Simulation summary

HSE gives the (100) face of CaAuBi₂ in I4/mmm (11.7 Å thick) a density of states within about 0.2 eV of the Fermi energy of 0.386 states/eV per atom.

GGA-PBEsol predicts that the (001) face of LaGa₃ in C2/m (20.8 Å thick) has a density of states within about 0.2 eV of the Fermi energy of 0.314 states/eV per atom.

GGA-PBEsol gives the (110) face of Ge₃Se₄ in C2/m (7.1 Å thick) a density of states within about 0.2 eV of the Fermi energy of 0.347 states/eV per atom.

HSE12s predicts that the (11-20) surface of SrCaAu2Zn2 in P-3m1 (11.3 Å film) has a density of states within about 0.2 eV of the Fermi energy of 0.479 states/eV per atom.

GGA-PBEsol gives the (112̄0) face of Zr₂GaN in R3m (9.7 Å thick) a density of states within about 0.2 eV of the Fermi energy of 0.612 states/eV per atom.

HSE12s predicts that the (101̄1) face of NiCu₂Sn₄ in R3̄m (10.8 Å thick) has a density of states within about 0.2 eV of the Fermi energy of 0.309 states/eV per atom.

HSE predicts that the (110) face of Ta₂MoGa in P4/mmm (4.7 Å thick) has a density of states within about 0.2 eV of the Fermi energy of 0.632 states/eV per atom.

r²SCAN gives MoRu2Al in P4/mmm a density of states within about 0.2 eV of the Fermi energy of 0.550 states/eV per atom and a Fermi-surface average of v_F of 5.142 10⁵ m/s.

GGA-PBEsol predicts that the (112̄0) face of MgYPt₂Si₂ in P3̄m1 (10.5 Å thick) has a density of states within about 0.2 eV of the Fermi energy of 0.538 states/eV per atom.

GGA-PBEsol gives a slab cut parallel to the (101̄0) plane of Pd₆Sn₂Si (~12 Å thick, indexed on the ordered crystal's axes, outermost Pd replaced by Ni) a density of states within about 0.2 eV of the Fermi energy of 0.364 states/eV per atom.

LDA gives the (010) face of YRuSi in Pnma (8.6 Å thick) a density of states within about 0.2 eV of the Fermi energy of 0.750 states/eV per atom.

vdW-DF3-opt2 gives the (101) face of BaCaGa in P4/nmm (17.2 Å thick) a density of states within about 0.2 eV of the Fermi energy of 1.552 states/eV per atom.

r²SCAN predicts that the (110) face of Ta₈Cr in I4/mmm (6.9 Å thick) has a density of states within about 0.2 eV of the Fermi energy of 1.248 states/eV per atom.

SG4 predicts that Zr4AuAg in P4/mmm has a density of states within about 0.2 eV of the Fermi energy of 0.568 states/eV per atom.

HSE gives the (100) face of Au₄Cu₄In in I4/m (4.0 Å thick) (remark: doubtful) a density of states within about 0.2 eV of the Fermi energy of 0.256 states/eV per atom.

HSE predicts that CaPtGeSi₂ in I4mm has a density of states within about 0.2 eV of the Fermi energy of 0.233 states/eV per atom.

r²SCAN gives the (112̄0) face of Sr₂PdGa₃ in P6̄m2 (8.7 Å thick) a density of states within about 0.2 eV of the Fermi energy of 0.690 states/eV per atom.

LDA gives the (101̄0) face of TiCu₂Al in P6₃/mmc (10.6 Å thick) a density of states within about 0.2 eV of the Fermi energy of 0.621 states/eV per atom.

r²SCAN gives the (001) surface of TiMoAl4 in Imma (12.1 Å film) a density of states within about 0.2 eV of the Fermi energy of 0.443 states/eV per atom and a largest local spin magnetic moment μ_spin of 0.503 Bohr magnetons.

HSE06+D3(BJ) predicts that a freestanding sheet of VSiTe in P4/nmm (2 monolayers) has a density of states within about 0.2 eV of the Fermi energy of 0.398 states/eV per atom.

GGA-PBEsol predicts that the (010) face of Sc₂HfPd₃Ge₃ in Amm2 (11.6 Å thick) has a density of states within about 0.2 eV of the Fermi energy of 0.526 states/eV per atom.

HSE predicts that the (101̄0) face of Co₅Al in P6̄2m (14.9 Å thick) (remark: doubtful: the cells may be in different spin or electronic states, so their differences needn't come from the stated change) has a density of states within about 0.2 eV of the Fermi energy of 0.196 states/eV per atom, a spin polarization near E_F of 22.11 % and a largest local spin magnetic moment μ_spin of 2.027 Bohr magnetons.

r²SCAN predicts that the (100) face of LaBi₂Sb₂ in Cmcm (6.7 Å thick) has a density of states within about 0.2 eV of the Fermi energy of 0.354 states/eV per atom.

HSE predicts that a slab cut parallel to the (001) plane of Ti₅Ru₆As (slab thickness of about 13 Å, surface indexed in the ordered cell) has a density of states within about 0.2 eV of the Fermi energy of 0.422 states/eV per atom.

HSE gives the (112̄0) face of Ru₃RhPt₂ in P3m1 (8.1 Å thick) a density of states within about 0.2 eV of the Fermi energy of 0.947 states/eV per atom.

GGA-PBEsol predicts that the (110) face of RuIr₂NiAl₄ in P4mm (4.2 Å thick) has a density of states within about 0.2 eV of the Fermi energy of 0.883 states/eV per atom.

r2SCAN+rVV10 predicts that the (100) face of Ta₂NiGe in P2₁/m (9.6 Å thick) has a density of states within about 0.2 eV of the Fermi energy of 0.731 states/eV per atom.

rev-vdW-DF2 gives the (101̄0) face of HfPdSi in P6̄2m (7.6 Å thick) a density of states within about 0.2 eV of the Fermi energy of 0.493 states/eV per atom.

GGA-PBEsol gives the (112̄0) face of W₂TiSiC₄ in P3m1 (6.4 Å thick) (remark: doubtful: the cells may differ in a second way, such as a distortion that only some of them made, so their differences needn't come from the stated change) a density of states within about 0.2 eV of the Fermi energy of 0.351 states/eV per atom.

GGA-PBEsol predicts that a (001) film of Ta4Au (about 11 Å thick ({110} on the underlying cubic axes)) has a density of states within about 0.2 eV of the Fermi energy of 0.850 states/eV per atom.

r2SCAN+D3(BJ) gives Ti3VCN3 in R3m a density of states within about 0.2 eV of the Fermi energy of 0.414 states/eV per atom.

r²SCAN predicts that the (101̄0) face of Mn₂Rh₃Sb in P3̄m1 (11.3 Å thick) has a density of states within about 0.2 eV of the Fermi energy of 0.407 states/eV per atom, a spin polarization near E_F of 6.51 % and a largest local spin magnetic moment μ_spin of 4.342 Bohr magnetons.